- ScAuAg (space group I4mm), (110) surface, 5.0-Å-thick slab: r2SCAN+SOC calculated band gap 0.00 eV
- Cd3Zn2Se2Te3 (space group Imm2): HSE06 calculated band gap 1.45 eV
- yttrium disilicide, slab cut parallel to the (10-11) plane, slab thickness of about 8 Å: PBEsol calculated band gap 0.00 eV
- HfZrNb2Si2 (space group I4mm), (100) surface, 5.7 Å film: r2SCAN calculated band gap 0.00 eV
- ordered Sn0.625Ge0.375P (space group Cm): rev-vdW-DF2 calculated band gap 0.00 eV
- Ga2S2Te (space group I41md): r2SCAN calculated band gap 2.47 eV
- MgLaSc2Pd4 (space group R-3m), (11-20) surface, 4.6-Å-thick slab: PBEsol calculated band gap 0.00 eV
- TbAgTe2 (space group P-421m): HSE06 (remark: not the ground state) calculated band gap 1.49 eV
- ZrTi2Nb3Ni9 (space group P1): BEEF-vdW calculated band gap 0.00 eV
- Y3CuZn2 (space group P4/mmm), (101) surface, 13.2-Å-thick slab: HSE12 calculated band gap 0.00 eV
- Y3NiSn5 (space group P-62m): HSE06 calculated band gap 0.00 eV
- Ta8Nb5 (space group P-1), (100) surface, 15.7 Å film: HSE03 calculated band gap 0.00 eV
- Zr2Co2Au (space group P4/mbm): HSE03 calculated band gap 0.00 eV
- Cs2MoOF5 (space group I4mm): LDA calculated band gap 0.84 eV
- Be2MgZnGe4N8 (space group Pm): PBE0 calculated band gap 3.81 eV
- Nb3WMo6 (space group P21/m), (010) surface, 8.9-Å-thick slab: HSE06 calculated band gap 0.00 eV